First-principles data

1. Sn2HfSiO6 (space group R3), nanosheet, 1-layer slab: HSEsol ionization potential 6.3 eV
2. KAg3Te2 (1 1 0) (space group C2/m), film thickness 8.6 Å: r2SCAN ionization potential 4.2 eV
3. K2PdF3Br (0 1 0) (space group Amm2), film thickness 14.8 Å: GAM ionization potential 4.6 eV
4. Ca2TeCl2 (space group P-3m1), (11-20) surface, 9.0 Å film: r2SCAN ionization potential 4.9 eV
5. K2VBr6, (111)-oriented film, thickness: approx. 12 Å, indexing: ordered cell, substitution: Ag for outermost K: HSE06 ionization potential 7.1 eV
6. Ba2Cu2O3, (100)-oriented film, thickness: approx. 13 Å, indexing: ordered cell: SG4 ionization potential 3.3 eV
7. YbTaO4 (space group P2/c), (010) surface, 5.3 Å film: HSE06 (remark: 4f levels left out) ionization potential 8.9 eV
8. PbSn2Se2Te (11-20) (space group P3m1), film thickness 4.3 Å: HISS+SOC ionization potential 5.2 eV
9. Cd5SSe4 (1 0 0) (space group I-4m2), film thickness 6.4 Å: HISS ionization potential 6.5 eV
10. HBiSe2O6 (space group Cc), nanosheet, 2L: r2SCAN+D3(BJ) (remark: doubtful) ionization potential 6.1 eV
11. Ga3AlBAs5 (1 0 0) (space group Imm2), film thickness 7.7 Å: r2SCAN+D3(BJ) ionization potential 5.0 eV
12. La3AuS6 (space group P-1), (110) surface, 7.1 Å film: EV93 ionization potential 5.0 eV
13. cobalt phosphosulfide (CoPS) (space group P2_1/c), (0 1 0) surface plane, film thickness 13.4 Å: HSE06 ionization potential 5.3 eV
14. BiTeS (0 0 1) (space group C2/m), film thickness 16.9 Å: r2SCAN ionization potential 4.5 eV
15. YHOSe (space group P21/m), (100) surface, 10.3 Å film: HSE06 ionization potential 5.8 eV
16. LiAs (space group P21/c), (001) surface, 9.4 Å film: r2SCAN ionization potential 4.1 eV